Crystal & Space group & Method & Remark & Enthalpy of mixing ΔH_mix from the Pnnm end members Co2C and Co2B [meV atom⁻¹] \\
\hline
Co8BC3 & C2/m, #12 & MACE-MPA-0 (machine-learned potential) & doubtful: the cell and its end members may not have kept one structure & 2.760 \\